[PBE+D3(BJ)] cesium bismuthide (#225), using the Rb₃Bi cell parameters: theoretical minimum direct energy gap = 1.103 eV
[PBEsol] CsRbPbCl₆ (#216): theoretical minimum direct energy gap = 1.244 eV